When a (110)-oriented surface of B1 neptunium monotelluride (film 10.8 angstroms in thickness) is calculated with MACE-MPA-0 (machine-learned potential), the surface energy is 0.81 J/m2.

When a (110)-oriented surface of strontium lead fluoride (SrPb₂F₆) in Immm, no. 71 (film 10.1 angstroms in thickness) is calculated with PET-MAD-S 1.6 (machine-learned potential), the surface energy is 0.34 J/m2.

When a (112̄0)-oriented surface of vanadium molybdenum carbide (VMo₂C₂) in R3̄m, no. 166 (film 8.9 angstroms in thickness) is calculated with DFT-PBEsol, the surface energy is 3.27 J/m2.

When a (112̄0)-oriented surface of hafnium gallium carbide (Hf₁₀Ga₆C) in P3̄1m, no. 162 (film 7.9 angstroms in thickness) is calculated with HISS (remark: doubtful: it includes the strain energy of another functional's geometry), the surface energy is 2.24 J/m2.

When a (101)-oriented surface of Hf-Ru-Sn compound Hf₄Ru₅Sn in P4/mmm, no. 123 (film 9.5 angstroms in thickness) is calculated with r²SCAN+SOC (remark: doubtful: it includes the strain energy of another functional's geometry), the surface energy is 2.82 J/m2.

When a (001)-oriented surface of AlSiP₃ in Pnma, no. 62 (film 9.1 angstroms in thickness) is calculated with DFT-PBEsol, the surface energy is 0.80 J/m2.

When a (112̄0)-oriented surface of rubidium potassium beryllium arsenide (Rb₂K₂BeAs₂) in R3̄m, no. 166 (film 8.5 angstroms in thickness) is calculated with PET-OMAD-S (machine-learned potential), the surface energy is 0.29 J/m2.

We ran DFT-HSE06 on a (100)-oriented surface of Ta-Co-Al compound TaCo₄Al₃ in I4/mmm, no. 139 (film 4.1 angstroms in thickness) (remark: doubtful: it includes the strain energy of another functional's geometry) and found that its surface energy is 2.07 J/m2.

We ran MACE-MPA-0 (machine-learned potential) on a (010)-oriented surface of Si₂GeN₄ in P2₁/m, no. 11 (film 4.4 angstroms in thickness) and found that its surface energy is 2.26 J/m2.

When a (100)-oriented surface of Mg-Ru-Ga compound MgRuGa in Amm2, no. 38 (film 6.3 angstroms in thickness) is calculated with DFT-r2SCAN, the surface energy is 1.44 J/m2.

We ran DFT-PBEsol on the (10-11) surface of Ta6Al7 in R-3m (8.7 Å film) and found that its surface energy is 2.19 J/m2.

When a (112̄0)-oriented surface of scandium sulfide (Sc₃S₂) in R3̄m, no. 166 (film 7.1 angstroms in thickness) is calculated with MACE-MPA-0 (machine-learned potential), the surface energy is 1.01 J/m2.

We ran DFT-HSE06 on a (100)-oriented surface of Sr₂CuFeO₃S in P4/nmm, no. 129 (film 5.8 angstroms in thickness) (remark: doubtful: it includes the strain energy of another functional's geometry) and found that its surface energy is 0.88 J/m2.

We ran DFT (LDA) on a (010)-oriented surface of Ag₂HgGeSe₃Te in Cm, no. 8 (film 8.4 angstroms in thickness) (remark: doubtful: it includes the strain energy of another functional's geometry) and found that its surface energy is 0.43 J/m2.

When the (110) surface of Nb2VAu in P4/mmm (11.4 Å film) is calculated with HISS (remark: doubtful: it includes the strain energy of another functional's geometry), the surface energy is 2.11 J/m2.

We ran DFT-PBEsol on the (001) surface of ferberite (FeWO4) in P2/c (7.4 Å film) and found that its surface energy is 1.09 J/m2.

When a (100)-oriented surface of strontium scandium arsenide (SrScAs) in I4/mmm, no. 139 (film 6.6 angstroms in thickness) is calculated with MACE-MPA-0 (machine-learned potential), the surface energy is 0.73 J/m2.

We ran PET-OMat-S (machine-learned potential) on the (010) surface of Sr2Cu2HfSe5 in C2/m (8.0 Å film) and found that its surface energy is 0.38 J/m2.

When the (001) surface of HfTa2Nb2C5 in C2/m (10.0 Å film) is calculated with r²SCAN+SOC (remark: doubtful: it includes the strain energy of another functional's geometry), the surface energy is 2.64 J/m2.

We ran PET-OMAD-S (machine-learned potential) on the (100) surface of Sr2Pd2Al in Fdd2 (10.2 Å film) and found that its surface energy is 0.85 J/m2.

We ran HSEsol on a (100)-oriented surface of CdZn₄Se₄Te in Imm2, no. 44 (film 8.2 angstroms in thickness) (remark: doubtful: it includes the strain energy of another functional's geometry) and found that its surface energy is 0.36 J/m2.

When the (110) surface of Ag9Cu in P4/m (4.5 Å film) is calculated with SCAN+rVV10 (remark: doubtful: it includes the strain energy of another functional's geometry), the surface energy is 1.34 J/m2.

We ran DFT-PBEsol on a (100)-oriented surface of Pd-Ni-Au compound PdNiAu₆ in I4/mmm, no. 139 (film 4.0 angstroms in thickness) and found that its surface energy is 1.43 J/m2.

When the (001) surface of Pt3Ge2Si2 in C2/m (14.9 Å film) is calculated with DFT-HSE06 (remark: doubtful: it includes the strain energy of another functional's geometry), the surface energy is 1.33 J/m2.

When a (100)-oriented surface of potassium tetrahydroborate in P4₂/nmc, no. 137 (film 4.6 angstroms in thickness) is calculated with HISS (remark: doubtful: it includes the strain energy of another functional's geometry), the surface energy is 0.20 J/m2.

When the (10-10) surface of Cd5ZnSe6 in P31m (12.8 Å film) is calculated with DFT-r2SCAN, the surface energy is 0.33 J/m2.

We ran DFT-PBEsol on a (101̄0)-oriented surface of scandium cobalt germanide (ScCoGe) in P6̄2m, no. 189 (film 22.0 angstroms in thickness) and found that its surface energy is 2.19 J/m2.

We ran DFT-HSE06 on a (112̄0)-oriented surface of Ca-Ru-Ga compound CaRuGa₂ in R3̄m, no. 166 (film 10.5 angstroms in thickness) (remark: doubtful: it includes the strain energy of another functional's geometry) and found that its surface energy is 1.32 J/m2.

We ran DFT-PBEsol on a (010)-oriented surface of V-Pd compound VPd₅ in Cmmm, no. 65 (film 17.1 angstroms in thickness) and found that its surface energy is 1.68 J/m2.

When a (100)-oriented surface of MgGaNO in Pca2₁, no. 29 (film 11.2 angstroms in thickness) is calculated with MACE-MPA-0+D3(BJ) (machine-learned potential), the surface energy is 1.74 J/m2.

When a (101̄0)-oriented surface of 2H-copper(I) aluminate (film 12.3 angstroms in thickness) is calculated with PET-OMAD-S (machine-learned potential), the surface energy is 1.04 J/m2.

When a (110)-oriented surface of Mg-Sc-Hf compound MgSc₂Hf in P4/mmm, no. 123 (film 9.0 angstroms in thickness) is calculated with r²SCAN+SOC (remark: doubtful: it includes the strain energy of another functional's geometry), the surface energy is 1.29 J/m2.